ordered GaTe0.5Se0.5 (space group #166) ([11-20], [1-100] shear strain component = +1.5%) was studied in optB86b-vdW, where its N(E) within ~0.2 eV of E_F equals 0.403 states/eV per atom and its average v_F equals 9.460 10⁵ m/s.
In2Te (space group #63) (-1% isotropic strain within the (100) plane) was studied in optB88-vdW, where its N(E) within ~0.2 eV of E_F equals 0.410 states/eV per atom.
Within BEEF-vdW, C4TiW3 (space group #25) is found to have a N(E) within ~0.2 eV of E_F of 0.596 states/eV per atom.
RhRu (space group #141) was studied in r2SCAN+SOC, where its N(E) within ~0.2 eV of E_F equals 1.184 states/eV per atom and its average v_F equals 5.011 10⁵ m/s.